Simulation summary

[r²SCAN+rVV10] AlHf₂SbTe₂ (P4̄m2, tetragonal): energy of formation = -0.72 eV/atom
[r²SCAN+D4] LaTeBr (Pmmn, orthorhombic): energy of formation = -2.00 eV/atom
[r²SCAN+rVV10] ScPdAs (F-43m): energy of formation = -1.14 eV/atom
[r²SCAN+rVV10] RhSbS (P2₁3, cubic): energy of formation = -0.69 eV/atom
[r²SCAN] CHPO (Pmn21): energy of formation = -0.69 eV/atom
[r²SCAN+rVV10] Li₂SrGeS₄ (I4̄2m, tetragonal): energy of formation = -1.45 eV/atom
[r²SCAN+rVV10] Ba2CaO2I2 (I4/mmm): energy of formation = -2.66 eV/atom
[r²SCAN+rVV10] intermetallic LaPt (Cmcm, orthorhombic): energy of formation = -1.24 eV/atom; vs lab value: formation enthalpy -199 kJ/mol (298 K, high temperature calorimetry)
[r²SCAN] molybdenum tetraboride (P6₃/mmc, hexagonal): energy of formation = -0.26 eV/atom
[r²SCAN+rVV10] RbTaB₆O₁₂ (R3, rhombohedral): energy of formation = -2.67 eV/atom
[r²SCAN] CaCd₃Ge₄P₈ (P4̄, tetragonal): energy of formation = -0.24 eV/atom
[r²SCAN] LiInSb (F-43m): energy of formation = -0.23 eV/atom
[r²SCAN] intermetallic BaPt (Pnma, orthorhombic): energy of formation = -0.84 eV/atom
[r²SCAN] LiSr(CO₃)F (P6̄, hexagonal): energy of formation = -2.61 eV/atom
[r²SCAN+rVV10] Ir₃Te₄ (iridium telluride) (C2/m, monoclinic): energy of formation = -0.12 eV/atom
[r²SCAN] KYGe₄ (potassium yttrium germanide) (R3̄m, rhombohedral): energy of formation = -0.43 eV/atom
[r²SCAN+rVV10] barium trisulfide (P4̄2₁m, tetragonal): energy of formation = -1.32 eV/atom
[r²SCAN+rVV10] Sr₂Mg₇As₆ (strontium magnesium arsenide) (P2/m, monoclinic): energy of formation = -1.02 eV/atom
[r²SCAN] Bi₂GaReO₈ (bismuth gallium rhenium oxide) (Amm2, orthorhombic): energy of formation = -1.60 eV/atom
[r²SCAN] CaPbTi₂O₆ (calcium lead titanium oxide) (Cmc2₁, orthorhombic): energy of formation = -2.96 eV/atom
[r²SCAN] intermetallic YPdGa₂ (Cmcm, orthorhombic): energy of formation = -0.86 eV/atom
[r²SCAN] ScAuSi (scandium gold silicide) (P6₃mc, hexagonal): energy of formation = -0.80 eV/atom
[r²SCAN] MgTa3H4 (C2/m): energy of formation = -0.08 eV/atom
[r²SCAN] Ba₂(O₂)F₂ (C2/m, monoclinic): energy of formation = -3.12 eV/atom